CuSeF in C2/m was studied in r2SCAN+rVV10, where its ρλ product along the least favorable axis equals 495 ×10⁻¹⁶ Ω m². YMg6Ag6 in Immm was studied in r²SCAN, where its ρλ product along the least favorable axis equals 15.9 ×10⁻¹⁶ Ω m². SrAg2Ga2 in P4/nmm was studied in r²SCAN, where its ρλ product along the least favorable axis equals 29.9 ×10⁻¹⁶ Ω m². Within r²SCAN, FeRh6Zn in P4/mmm is found to have a ρλ product along the least favorable axis of 12.7 ×10⁻¹⁶ Ω m².